At the HSE06 level, Al on Zr's site next to La on Zr's site in monoclinic ZrO2 [P21/c] (charge -1, spin 1/2, about C1 symmetry, nucleus: Zr with 7 O at 2.03 to 2.36 Å, 2.15 Å from the atom with the most spin) (remark: this charge is never the stable one; the isotropic part lacks core polarization) shows an axial ⁹¹Zr hyperfine coupling b (A∥ = a + 2b) of -0.65 MHz.